First-principles data

Formula & Symmetry & Theory & min. optical phonon freq. at Γ (imag. as negative) [cm⁻¹] \\
\hline
Ti-Au-Zn compound TiAuZn & No. 194 & MACE-MPA-0 (machine-learned potential) & -49.63 \\